DFT results

rutile cell of 8 TiO2 formula units with 1 Ti replaced with In and 1 H inserted interstitially, lowest-energy configuration found, relaxed to zero stress, space group P1, parent rutile axes with a ≤ b
functional: PBEsol on r²SCAN+rVV10 geometries
remark: not checked against measurements
avg. Ti Born effective charge (BEC, aa component): 5.79 e
mean Born effective charge Z*bb of Ti: 5.86 e
avg. Ti Born effective charge (BEC, cc component): 6.86 e
avg. In Born effective charge (BEC, aa component): 3.67 e
mean Born effective charge Z*bb of In: 3.81 e
avg. In Born effective charge (BEC, cc component): 4.13 e

reaction [Sn(H2O)5]²⁺ + SO4²⁻ ⇌ [Sn(SO4)(H2O)3] + 2 H2O in aqueous solution, ligand, in any protonation state: sulfate
functional: r²SCAN-D4/SMD//B3LYP-D4 with 12 explicit outer waters
remark: the same calculation in ωB97M-V/SMD missed its lab check; the method's mean absolute error on like measurements is 1.9 log units
base-10 logarithm of the binding constant K at 25 °C: 1.6

CaF2-type NiSi2, Rh_Ni center
functional: DFT (r2SCAN)
remark: not checked against measurements
elastic dipole P, with Pij = P δij (positive for expansion of the host): 5.1 eV

the reaction MoOCl4* → MoCl4* + O* on Mo(110) precovered with 7.1 CH3 per nm², 1.12 nm² cell
functional: optB88-vdW//rev-vdW-DF2
remark: the same calculation in rev-vdW-DF2 missed its lab check on clean surfaces' barriers; the barrier may be too high, as the path starts above the reactants' lowest state; the layer rearranges into a higher form than its reference, and a lower one may exist
transition-state energy referenced to the vapour-phase reactant: -2.14 eV
change in transition-state energy from the clean surface, with both energies relative to the gas: 3.72 eV

isolated GaN(11-20) slab of 16 cation planes built from the P6_3mc wurtzite phase, bare surfaces
functional: r²SCAN+rVV10
remark: not checked against measurements
effective co-ordination number of cation layer 7, counting inwards from each face and averaging the two: 4.0
effective co-ordination number of cation layer 8, counting inwards from each face and averaging the two: 4.0

W (Im-3m), free-standing 0.43 nm diameter [110] nanowire, 4 atoms per repeat
functional: DFT (r2SCAN)
fractional coordination loss 1 − ⟨Z⟩/Z_bulk of the ideal cut (neighbors within 3.3 Å): 64 %
undercoordinated atom fraction (as cut, before relaxation): 100 %

wurtzite Al0.67Sc0.33N with Mg on 18.8% of the cation sites and compensating vacancies on 6.25% of the N sites, zero stress, one Al23Sc16Mg9N45 special quasirandom structure (SQS)
functional: r²SCAN+rVV10
V per cation: 24.25 Å3
lattice constant ratio (c/a): 1.471
mean wurtzite internal parameter u: 0.4137

adatom-bearing Cu(111), reaction Cu(HCOO)2* → Cu(HCOO)2(g) at the added Cu atom (originally bonded to 3 Cu), simulation cell with a 1.37 nm² cross-section parallel to the surface
functional: rev-vdW-DF2//r²SCAN+rVV10
remark: not checked against measurements; a state may be metastable
desorption energy of the etching product: 2.43 eV

a 3-atom Sb cluster on α-cristobalite SiO2(101) with 4.9 F per nm², lowest form found, unreacted with the surface
functional: DFT (PBEsol)
remark: the same calculation in r2SCAN+rVV10 missed its lab check
energy released per atom when isolated adatoms aggregate into the cluster (positive if exothermic): 2.03 eV
energy required to detach a single atom from the cluster onto the bare surface as an isolated adatom: 2.61 eV
per-atom atomization energy of the supported cluster, to free atoms and the bare surface: 2.06 eV

pristine C54 TiSi2(001), surface Ti atom (bonded to 6 Si, and to O and C of the adsorbate; level with the adsorbate-free surface's top heavy atom) beside reacted CoCp(CO)2 (split into C5H5Co (on Si and Ti), CO (on Ti) and CO (on Si and Ti)), surface concentration Γ = 0.64 nm⁻²
functional: RPBE ΔSCF on r²SCAN+rVV10 geometries
remark: its lab check passed, but had no case like this; the thin slab distorts; the surface is metastable, as it has a lower form; its calibration, in a metal, may not carry over; other products may be lower
binding energy Eb of the titanium 2p3/2 level with respect to the Fermi energy after calibration to one experimental line: 454.00 eV

amorphous oxide with a metal composition of In:Ga:Zn = 5:1:3, In atom (bonded to 6 O; 3.66 Å from the defect) at interstitial H (charge -1; as H on metal; nearest metals In at 1.8 Å, In at 2.1 Å, Zn at 2.3 Å, In at 3.2 Å and In at 3.3 Å)
functional: LAK on r²SCAN geometries
remark: such values missed their lab check, which had only other elements; a learned potential made the glass; usually not the lowest form at this charge; includes a lasting rearrangement of the glass; the sign means little, as η is near 1
indium-115 quadrupolar coupling C_Q: 180 MHz

Si(100)-2×1 saturated with one OH and one H per dimer (OH groups aligned on one side of the row), band of the Si-H stretch of SiH bonded to three Si (one mode per cell) at the reacting site before the step O-H* + HfCl4 → O-HfCl3* + HCl, cell covering 1.2 square nanometres
functional: DFT (PBEsol)
remark: not checked against measurements
infrared intensity per cell for polarization perpendicular to the surface: 14 km/mol

180° domain wall parallel to (11-20) in SiC (wurtzite, P6_3mc), (11-20) armchair IDB, εxx = εyy = +2% with z ∥ c
functional: r²SCAN+rVV10
mean Si bond length inside a domain: 1.908 angstrom
average bond length of Si at the domain wall: 1.900 angstrom
Si mean bond length (moving domain wall, transition state): 1.894 angstrom

ScCp3 adsorbed on Al/Sc-terminated Al3Sc(111)
functional: rev-vdW-DF2
closest C(ads)–Sc(surf) contact: 2.54 angstrom
longest scandium-carbon bond length in the adsorbate: 2.52 angstrom
length of the longest C-C bond within the adsorbed species: 1.45 angstrom

Ia-3 In2O3 with 9.5×10²⁰ H atoms/cm³ occupying 2.08% of the O positions, periodic charge-neutral doping, pristine r2SCAN lattice constants, SOC not included
functional: TASK on r²SCAN geometries
remark: not checked against measurements
shift of the valence band maximum on doping, referenced to the host atomic cores: -0.026 eV
Bloch character retained by the valence band edge: 96 %
H character at the top of the valence band: 0.0 %
conduction-band shift ΔEc relative to the undoped crystal, aligned at the host cores: 0.127 eV
unfolded weight at the conduction band edge Ec: 95 %
CBM weight on H: 2.0 %

oxygen vacancy in amorphous In–Ga–O (In:Ga = 1:1), mean over 3 sites with 3 Ga around the O site, Fermi level at the conduction band minimum, against ½O2
functional: hybrid DFT (HSE06)
remark: a learned potential made the glass; not checked against measurements; some of its traps are shallow in r2SCAN, and may ionise in a larger cell
formation energy at charge 0: 3.76 eV